When an O atom (neighbours Ga at 1.88 Å (which has 4 O), Ga at 1.95 Å (4 O), Ga at 2.02 Å (4 O); 1.68 Å from the defect) at an O vacancy (charge +2; the missing O was bonded to 1 In and 2 Ga; nearest metals Ga at 1.9 Å, Ga at 2.0 Å, In at 2.4 Å, Ga at 3.3 Å and Ga at 3.5 Å) in low-density a-InGaZnO₄ model with ρ = 4.75 g·cm⁻³ is calculated with r2SCAN with half a core hole (remark: such values missed their lab check; a learned potential made the glass), the chemical shift of the O K absorption edge onset vs. the same atom with the defect absent is 0.22 eV and the O K-edge XANES centroid shift (same atom, with defect minus without) is -0.12 eV.
We ran LAK with a full core hole on r2SCAN geometries on an O atom (neighbours Ga at 1.88 Å (which has 4 O), In at 2.10 Å (4 O), In at 2.12 Å (5 O); 2.56 Å from the defect) at an O vacancy (charge +2; the missing O was bonded to 3 In; nearest metals In at 2.6 Å, In at 2.6 Å, In at 2.7 Å, In at 3.1 Å and In at 3.5 Å) in amorphous InGaZnO_x (In/Ga/Zn molar ratio 3/1/1) (remark: such values missed their lab check; a learned potential made the glass) and found that its chemical shift of the O K absorption edge onset vs. the same atom with the defect absent is -0.24 eV and its O K-edge XANES centroid shift (same atom, with defect minus without) is -0.24 eV.
When an O atom (neighbours Zn at 1.88 Å (which has 3 O), Zn at 2.09 Å (4 O), In at 2.13 Å (5 O), In at 2.26 Å (6 O); 2.23 Å from the defect) at an O vacancy (charge +2; the missing O was bonded to 1 Ga and 2 Zn; nearest metals Zn at 1.9 Å, Zn at 2.1 Å, Ga at 2.6 Å, Ga at 3.1 Å and Zn at 3.2 Å) in amorphous In-Ga-Zn oxide (In:Ga:Zn = 1:1:2) is calculated with r2SCAN with half a core hole (remark: such values missed their lab check; a learned potential made the glass), the chemical shift of the O K absorption edge onset vs. the same atom with the defect absent is 0.28 eV and the O K-edge XANES centroid shift (same atom, with defect minus without) is 0.00 eV.
When an O atom (of a hydroxyl; neighbours Zn at 2.03 Å (which has 4 O), In at 2.36 Å (6 O), In at 2.39 Å (6 O); H at 0.969 Å; 0.97 Å from the defect) at interstitial H (charge +1; as a hydroxyl; nearest metals Zn at 2.4 Å, In at 2.7 Å, Ga at 2.8 Å, In at 2.8 Å and Zn at 3.0 Å) in amorphous InGaZnO_x (In/Ga/Zn molar ratio 5/1/3) is calculated with r2SCAN with a full core hole (remark: such values missed their lab check; a learned potential made the glass), the chemical shift of the O K absorption edge onset vs. the same atom with the defect absent is 1.61 eV and the O K-edge XANES centroid shift (same atom, with defect minus without) is 0.31 eV.
We ran r2SCAN with half a core hole on an O atom (of a hydroxyl; neighbours Zn at 1.98 Å (which has 5 O), In at 2.06 Å (5 O); H at 0.985 Å; 0.98 Å from the defect) at interstitial H (charge +1; as a hydroxyl; nearest metals Zn at 2.5 Å, In at 2.5 Å, In at 2.6 Å, Ga at 2.7 Å and In at 3.1 Å) in amorphous InGaZnO_x (In/Ga/Zn molar ratio 2/1/1) (remark: such values missed their lab check; a learned potential made the glass) and found that its chemical shift of the O K absorption edge onset vs. the same atom with the defect absent is 1.85 eV and its O K-edge XANES centroid shift (same atom, with defect minus without) is 1.61 eV.
When an O atom (neighbours In at 2.09 Å (which has 5 O), In at 2.16 Å (6 O), In at 2.19 Å (6 O); 3.59 Å from the defect) at an O vacancy (charge +2; the missing O was bonded to 2 In and 1 Ga; nearest metals Ga at 2.4 Å, In at 2.6 Å, Ga at 3.2 Å, In at 3.3 Å and Zn at 3.4 Å) in amorphous InGaZnO_x (In/Ga/Zn molar ratio 3/1/2) is calculated with r2SCAN with a full core hole (remark: such values missed their lab check; a learned potential made the glass), the chemical shift of the O K absorption edge onset vs. the same atom with the defect absent is 0.26 eV and the O K-edge XANES centroid shift (same atom, with defect minus without) is 0.02 eV.
When an O atom (neighbours In at 2.05 Å (which has 5 O), In at 2.09 Å (5 O), In at 2.17 Å (5 O); 2.78 Å from the defect) at an O vacancy (charge +2; the missing O was bonded to 4 In; nearest metals In at 2.1 Å, In at 2.2 Å, In at 2.9 Å, In at 3.0 Å and In at 3.9 Å) in amorphous In2O3 is calculated with r2SCAN with half a core hole (remark: such values missed their lab check; a learned potential made the glass), the chemical shift of the O K absorption edge onset vs. the same atom with the defect absent is -0.15 eV and the O K-edge XANES centroid shift (same atom, with defect minus without) is -0.03 eV.
We ran r2SCAN with a full core hole on an O atom (neighbours Zn at 1.88 Å (which has 3 O), Zn at 1.94 Å (4 O), In at 2.03 Å (6 O); 3.02 Å from the defect) at an O vacancy (charge 0; the missing O was bonded to 1 In and 3 Zn; nearest metals Zn at 1.5 Å, Zn at 1.6 Å, In at 2.0 Å, Zn at 3.1 Å and Ga at 3.6 Å) in amorphous InGaZnO_x (In/Ga/Zn molar ratio 2/1/2) (remark: such values missed their lab check; a learned potential made the glass) and found that its chemical shift of the O K absorption edge onset vs. the same atom with the defect absent is -0.29 eV and its O K-edge XANES centroid shift (same atom, with defect minus without) is 0.09 eV.